Simulation summary

AlGaInP$_3$ (P3m1) was studied in MACE-MPA-0 (machine-learned potential), where its lowest optical phonon at the zone centre (negative if imaginary) equals 61.02 cm⁻¹.
Within DFT (r2SCAN), a (001) thin film of BaSi (barium monosilicide) (≈10-Å-thick layer) is found to have a density of states within about 0.2 eV of the Fermi level of 0.606 states/eV per atom.
AlLi$_2$BS$_4$ (I$\bar{4}$) was studied in DFT (PBE), where its hole mass (harmonic mean over directions) equals 0.595 m_e, its shear modulus (Hill average) equals 28.22 GPa, its Young's modulus (Hill average) equals 72.61 GPa, its highest zone-centre vibration of the computed cell equals 612.6 cm⁻¹, its energy of mixing from LiBS2 and LiAlS2 in the I-42d structure equals 22.24 meV/atom and its Poisson's ratio (Hill average) equals 0.287.
Al$_2$InP$_2$As (P3m1) was studied in GFN1-xTB (tight binding), where its shear modulus (Hill average) equals 26.58 GPa, its Young's modulus (Hill average) equals 70.45 GPa, its elastic constant C11 equals 106.4 GPa, its elastic constant C12 equals 53.39 GPa, its elastic constant C13 equals 43.54 GPa and its elastic constant C33 equals 111.4 GPa.